formula & symmetry & system & functional & remark & result \\
\hline
decomposition of surface-bound Co(PF$_3$) to Co* and PF$_3$* on Si-terminated CoSi$_2$ (111) & - & - & rev-vdW-DF2 & the barrier may be too low, as DFT didn't follow the whole path & TS Co···P distance (bond cleavage) 2.84 Å; ν‡ (magnitude of the imaginary frequency, fixed slab) 67 cm^-1; net atomic Bader charges summed over the adsorbate in the transition state -0.52 e; zero-point energy correction to the forward activation energy -0.03 eV \\
the Σ35 (513)[11-2] symmetric tilt grain boundary in CsCl-type RuAl & - & - & r2SCAN + Landauer transport & this method missed its lab check on pure metals' clean boundaries & area-specific resistance 1.19 fΩ m²; mean electron reflection probability 61.8 %; Landauer conductance divided by cross-sectional area 0.5172 ×10¹⁵ S/m² \\
gaseous LuI3 & - & name: lutetium triiodide & ωB97M-V//ωB97X-D3(BJ) & - & contribution of iodine 5p atomic orbitals to the molecular orbital that loses an electron on vertical ionization 99 %; r$_{rms}$ of the orbital vacated on vertical ionisation 3.0 Å \\
corundum (alumina) & - & $\mathrm{Si_{Al}}$, charge 0, spin 1/2, about C3 symmetry, nucleus: Al with 6 O at 1.80 to 1.98 Å, 3.7 Å from the atom with the most spin, mean of 3 alike & r2SCAN on HSE06 geometries & this charge is never the stable one; the isotropic part lacks core polarization & ²⁷Al Fermi contact coupling A$_{iso}$ 12.7 MHz; b(²⁷Al) = (A$_∥$ − A$_{iso}$)/2 0.88 MHz \\
GaAs & F-43m & Tl on Ga's site at the coherent twin boundary on (111), a rotation twin, charge 0, relative to its site in the bulk & HSE06 on r2SCAN geometries (VASP) & not checked against measurements & segregation energy E$_{seg}$ (negative if favourable) in locally hexagonal stacking, 1.2 Å from the fault centre on the anion-face side -0.030 eV; relative energy of the site with local cubic stacking 2.0 Å from the fault midplane on the cation-face side -0.002 eV \\
second transition state in the aqueous cleavage of the Si-C bond of Si(CH3)2(OH)-CH3 (a cluster model of a low-k organosilicate) by acid hydrolysis with H3O⁺ & - & 3 further explicit waters, etchant at 1 mol/L, dissociative path; at this point: H transfer & B3LYP-D4/C-PCM & - & interatomic distance r(Si-C) for the bond to the departing group 3.009 Å; magnitude of the imaginary wavenumber 467 cm^-1 \\
amorphous oxide with a metal composition of In:Ga:Zn = 1:1:4 & - & Zn atom (bonded to 4 O; 3.44 Å from the defect) at an O vacancy holding one H (charge -1; as H on metal; the missing O was bonded to 4 Zn; nearest metals Zn at 1.9 Å, Zn at 2.1 Å, Zn at 2.1 Å, Zn at 2.8 Å and Zn at 3.0 Å) & LAK on r2SCAN geometries & such values missed their lab check; a learned potential made the glass; it may ionize in a larger cell; metals trap two of the electrons, and in HSE06 such forms are almost never as stable as charge +1 & ⁶⁷Zn quadrupolar coupling constant C_Q 24.6 MHz \\
a-MoO$_3$ surface (4.1 OH nm⁻²) representing the native oxide of molybdenum & - & reaction O-H* + MoOF4 → O-MoOF3* + HF, surface cell area 1.46 nm², p = 10 Pa & transition-state theory on r2SCAN+rVV10 & this method missed its lab check on sticking probabilities; a lower path may exist; from a constrained structure, not a true saddle; one patch of a glass that a learned potential made; other bonds change too; the product isn't quite the equation's; with estimated vibrations & log10 of the net rate per site in s⁻¹ at 150 °C, ignoring competing reactions 1.1; log10 of the net rate per site in s⁻¹ at 250 °C, ignoring competing reactions 1.5; log10 of the net rate per site in s⁻¹ at 350 °C, ignoring competing reactions 1.7; log10 of the net rate per site in s⁻¹ at 450 °C, ignoring competing reactions 1.9 \\